Computed values

DFT-r2SCAN predicts that an O atom (neighbours Zn at 1.90 Å (which has 3 O), Zn at 1.95 Å (4 O), Zn at 1.98 Å (4 O), Zn at 2.04 Å (4 O); 2.84 Å from the defect) at interstitial H (charge -1; as H on metal; nearest metals Zn at 1.6 Å, Zn at 1.7 Å, Zn at 2.8 Å, Zn at 2.8 Å and Ga at 2.9 Å) in amorphous multicomponent oxide with In, Ga and Zn cations in a mole ratio of 1:3:6 (remark: such values missed their lab check; a learned potential made the glass; usually not the lowest form at this charge; includes a lasting rearrangement of the glass; the sign means little, as η is near 1) has a ¹⁷O QCC (C_Q) of -1.25 MHz and an EFG asymmetry parameter η of 0.92.
r2SCAN with HSE06 band edges gives a substitutional cadmium impurity at the hafnium site in ordered Hf0.5Zr0.5O2 in Cmmm (optimal growth conditions for doping, Cd at -1.42 eV and Hf at -9.21 eV on a chemical-potential scale where the pure elements are 0) (remark: the host itself is unstable; the chemical potentials are unsure; not checked against measurements) a defect formation energy at the valence band maximum (q = -2) of 5.27 eV and a defect formation energy with EF halfway between the VBM and CBM of -0.03 eV.
HSE06 (relaxed in HSE06) gives an interstitial H2O (molecular or as 2 OH) in a-In-Ga-Zn-O with In:Ga:Zn = 1:1:2 (EF at the CBM, relative to gas-phase H2O) (remark: a learned potential made the glass; not checked against measurements, and a related check on crystals missed; without dispersion) a spread (standard deviation) of the formation energy across near-void sites, charge state 0, dissociated into two hydroxyls of 0.37 eV.
r2SCAN+rVV10//rev-vdW-DF2 gives the reaction Mo(C6H6)2(g) + 13/2 N2H4(g) → MoN(s) + 12 HCN(g) + 13 H2(g) (remark: this method missed its lab check, putting depositions too far uphill) a reaction energy without zero-point or thermal corrections of 13.53 eV, a free energy of reaction, ΔGr, at 200 °C and a partial pressure of 1 bar for each gas of -2.01 eV, a free energy of reaction, ΔGr, at 300 °C and a partial pressure of 1 bar for each gas of -4.49 eV and a free energy of reaction, ΔGr, at 400 °C and a partial pressure of 1 bar for each gas of -7.01 eV.